Ru(0001) with 0.25 ML of O in hcp hollows, (2×2), band of the antisymmetric C-H stretch of CH3 bonded to C (mixed with the antisymmetric C-H stretch of CH2 bonded to C and Zn; the lower in wavenumber of 2 such; 3 modes per cell) at the reacting site after the step ZnEt2 → ZnEt* + Et*, supercell cross-section 1.0 nm²; r2SCAN+rVV10 (remark: such values missed their lab check in r2SCAN+rVV10; the product may have lower forms); harmonic wavenumber (intensity-weighted mean): 3049 cm-1; anharmonic wavenumber (Morse estimate): 2918 cm-1; harmonic wavenumber with D in place of H: 2257 cm-1
interstitial hydrogen close to the interface of a-HfO2 on 1L WSe2, 0.4 Å into the monolayer WSe2 from interface 2, bonded to 1 O at charge +1, bonded to 1 Hf at charge -1, Fermi level at the VBM of monolayer WSe2, against H2 molecules; HISS (remark: one site in one model; not checked against measurements); formation energy (charge 0): 2.01 eV; formation energy (charge -1): 2.83 eV
(0001)-oriented α-Al2O3 with a hydroxylated surface (15.3 bridging OH sites/nm²), ordered monolayer of the silanetriol C11H27NO3Si (O-H* + R-Si(OH)3 → O-Si(OH)2R* + H2O, R = 11-aminoundecyl); rev-vdW-DF2 (remark: this kind of calculation missed its lab check; the silanes aren't cross-linked); packing density with the lowest energy per molecule (out of 3.41 and 5.11): 3.41 molecules/nm²
a-SiO2 surface at a free OH coverage of 1.4 per nm², one impact of a neutral 5 eV O atom, incident along the normal, aimed at a point 0.1 Å from the highest Si atom, on a line that passes 1.28 Å from O at the top and 1.96 Å from H 0.1 Å above the top, slab at 0 K, at the moment of the greatest force on the projectile; PBEsol on r2SCAN geometries (remark: not checked against measurements; one trajectory, not a mean; a learned potential made the glass); potential energy (relative to the slab at rest and the projectile far away): 1.94 eV
bare (110) face of In0.5Ga0.5As, surface Ga atom (bonded to 3 As, and to 2 O of the adsorbate; 2.1 Å below the adsorbate-free surface's top heavy atom) beside reacted O3 (split into O2 (on As and Ga) and O (on As and Ga)), at a coverage of 0.69/nm²; PBEsol ΔSCF on r2SCAN+rVV10 geometries (remark: its lab check passed, but had no case like this; the alloy is an ordered stand-in; other products may be lower); core-level Ga 2p3/2 binding-energy shift (relative to the substrate's own line): 0.08 eV
initially clean Al(111) with 3.6 F atoms added per nm², recoil ejection of AlF from the surface, AlF pushed outward along the surface normal as a whole, 3 Al-Al and 2 Al-F bonds to the substrate, Al 1.57 Å under the highest atom, 0.83 nm² surface cell, 0 K; r2SCAN molecular dynamics (remark: not checked against measurements); outward kinetic energy left to the AlF once it has escaped (estimated after a recoil of 5.645 eV): 0.18 eV
Pca2_1 Hf0.5Zr0.5O2(001) ferroelectric capacitor with Si-terminated CoSi2(001) electrodes under short-circuit boundary conditions, 8 cation planes thick, ordered alloy, fluorite-type CoSi2 strained to fit the film, abrupt single-domain model, polarization counted from cubic fluorite, with 1/2 O added and 1/2 H added for each outermost cation at its top interface, polarized toward the top interface; PBEsol on r2SCAN+rVV10 geometries (remark: not checked against measurements; the electrode is strained by up to 5.1%; an electrode reconstructed); out-of-plane electric field in the film (negative if it opposes the polarization): -4.5 MV/cm
cyclo-CCCHCH(O)CHCH adsorbed on Ir(100); RPBE//rev-vdW-DF2 (remark: the same calculation in rev-vdW-DF2 missed its lab check); formation energy (against H2O(g), CH4(g) and H2(g)): 8.44 eV